Computed values

Compound	Symmetry	Case	Method	μ(Nb) at the transition state [μB]	Defect relaxation volume in the saddle-point configuration [Å3]	Shortest Nb-Si interatomic distance at the saddle point [Å]	Shortest Nb-Ti interatomic distance at the saddle point [Å]
TiSi2	Cmcm	Nb_{i} diffusion, axes a < c < b	r2SCAN	0	28.4	2.46	2.61